DFT results

SevenNet-0+D3(BJ) (machine-learned potential) predicts that C8H4F2O2 (No. 15) (remark: doubtful: it relaxed to a cell whose proportions differ from the given one's by over 8%) has an energy of formation of -0.3 eV/atom.

LAK predicts that β-dimagnesium silicate (remark: doubtful: it includes the strain energy of another functional's geometry) has an energy of formation of -3.1 eV/atom. In the lab, Mg2SiO4 (Imma) shows a formation enthalpy of -2142 kJ/mol (β, 298 K).

DFT-PBEsol predicts that Pd8HgGe2 (No. 12) has an energy of formation of -0.4 eV/atom.

MACE-MPA-0 (machine-learned potential) predicts that BiAlPAs (Pmm2) has an energy of formation of -0.1 eV/atom.

DFT-r2SCAN predicts that Al3VO7 (R3m) has an energy of formation of -3.1 eV/atom.

DFT-HSE06 predicts that Cu4LiAl (No. 12) has an energy of formation of -0.1 eV/atom.

DFT-PBEsol gives Ba2SrHf3O9 (No. 65) (remark: doubtful) an energy of formation of -3.5 eV/atom.

DFT-HSE06 gives Ta4Al23 (No. 194) (remark: doubtful: it includes the strain energy of another functional's geometry) an energy of formation of -0.2 eV/atom.

DFT-r2SCAN predicts that TaPt3Se8 (C2/m) (remark: doubtful: it includes the strain energy of another functional's geometry) has an energy of formation of -0.5 eV/atom.

DFT-r2SCAN gives MnIr2Sn (No. 225) an energy of formation of -0.3 eV/atom.

DFT-HSE06 predicts that Zr3TiC2Sn2 (No. 156) has an energy of formation of -0.9 eV/atom.

revTPSS predicts that Pb3Hg2S4Se (No. 119) (remark: doubtful: it includes the strain energy of another functional's geometry) has an energy of formation of -0.2 eV/atom.

vdW-DF-cx predicts that CaCuO2 (No. 65) has an energy of formation of -2.0 eV/atom.

TM gives Lu3S4 (I-43d) (remark: doubtful: it includes the strain energy of another functional's geometry) an energy of formation of -2.0 eV/atom.

BEEF-vdW predicts that PdCuBiSeS (Cmc21) has an energy of formation of -0.3 eV/atom.

SevenNet-l3i5 (machine-learned potential) gives ScBiTe3 (No. 2) an energy of formation of -0.7 eV/atom.